Computed values

The (110) face of YScPd₂ (space group Fm3̄m) (4.8 Å film) was studied in r²SCAN, where its surface energy equals 1.06 J/m².
Within HSE, Cs₂CdSbH (space group P2₁/m) is found to have a computed band gap of 2.08 eV.
The (001) surface of CoVO4 (space group C2/m) (11.8 Å film) was studied in r²SCAN, where its ionization potential equals 6.22 eV.
The (001) face of La₃GeS₂ (space group Immm) (18.8 Å film) was studied in DFT-LDA, where its work function equals 2.62 eV.
Within r²SCAN, a neutral Ta vacancy (next to 12 Co and 4 Ta) in Ta₃NbCo₈ (space group P4̄m2) (24-atom cell) is found to have a density of states within about 0.4 eV of the Fermi level of 1.046 states/eV per atom, a spin polarisation near the Fermi level of -13.85 %, a net spin moment of the cell of 23.79 μB and a largest spin moment on one atom of 1.600 μB.
The (101̄0) face of TiNb₂Ru₃ (space group P3̄m1) (11.4 Å film) was studied in r2SCAN+D3(BJ), where its density of states within about 0.2 eV of the Fermi level equals 0.736 states/eV per atom.
Within r²SCAN, Na substituting for Sr in SrLaPd2As2 (space group P-3m1) (1 in 4) (remark: doubtful) is found to have a density of states within about 0.4 eV of the Fermi level of 0.325 states/eV per atom.
A Mn-for-Al substitution in Ga₂AlN₃ (space group Cc) (1 in 6) was studied in WC, where its net spin moment of the cell equals 4 μB and its largest spin moment on one atom equals 3.583 μB.
Within r²SCAN, a (101̄0)-oriented film of Hf₃RhPd₂Al₃ (about 12 Å thick (on the ordered crystal's own axes), with Li for the outermost Pd) is found to have a work function of 3.61 eV.
A neutral Al vacancy in AgAlGeS4 (space group I-4) (35-atom cell, from the pure elements) was studied in SCAN+rVV10 (remark: doubtful: it includes the strain energy of another functional's geometry), where its defect formation energy equals 6.50 eV.
Within PET-MAD-S 1.6 (machine-learned potential), the (010) face of In₅PAs₄ (space group Imm2) (10.7 Å film) is found to have a surface energy of 0.60 J/m².
Within r2SCAN+rVV10, a Ge-for-Sn substitution in 1T-SnS₂ (1 in 9) is found to have a substitution energy of 0.92 eV.
A Sc-for-Zr substitution (next to 5 Rh and 3 Ru) in Zr₃RuRh₂ (space group P3̄m1) (1 in 18) was studied in r²SCAN, where its substitution energy equals -0.55 eV.
In substituting for Mg in MgSnPAs (space group I212121) (1 in 10) was studied in PET-OMAD-S (machine-learned potential), where its substitution energy equals 0.55 eV.
Within r²SCAN, LaAg₉Zn₃ (space group P1̄) is found to have a lattice constant a of 5.265 Å, a lattice constant b of 7.033 Å and a lattice constant c of 7.220 Å.
Within GW (G0W0@PBEsol), a Si-for-Be substitution in wurtzite BeO (space group P6₃mc) (1 in 24) is found to have a computed gap between filled and empty levels of 5.270 eV.
Within HSE, CaPt₂GaSn (space group P4/nmm) is found to have a density of states within about 0.2 eV of the Fermi level of 0.466 states/eV per atom.
The (100) face of Zr₂PtGa₂ (space group P4/mbm) (16.2 Å film) was studied in HISS, where its computed band gap equals 0.00 eV.
Within PBEsol+DMFT, a neutral Y vacancy in Y3MnAl3Ge2 (space group P-62m) (27-atom cell) (remark: not the ground state) is found to have a largest lasting moment of a d shell in the paramagnet of 3.037 μB and a largest instantaneous moment of a d shell of 3.269 μB.
The (010) face of BaPdIn (space group C2/m) (4.7 Å film) was studied in r²SCAN, where its surface energy equals 0.78 J/m².
Within r²SCAN, a Sn-for-Zn substitution (8-fold site) in Au₅AgZn₄ (space group P4/mmm) (1 in 16) is found to have a density of states within about 0.4 eV of the Fermi level of 0.248 states/eV per atom.
Within PET-OMat-S (machine-learned potential), a neutral Sb antisite on the P site in InAlPSb (space group P3m1) (36-atom cell, from the pure elements) is found to have a defect formation energy of 0.22 eV.
Measurements on CuI (F-43m) find an ionisation energy of 5.2 eV. Within GGA-PBEsol, the (110) face of gamma-CuI (10.5 Å film) is found to have an ionization potential of 4.63 eV.
A neutral Sc vacancy (site 5 of 6) in YSc₆InN₈ (space group R3m) (48-atom cell) was studied in MVS (remark: doubtful: the moment doesn't fit the electron count, so bands are partly filled on this k-mesh), where its net spin moment of the cell equals 2.076 μB and its largest spin moment on one atom equals 0.339 μB.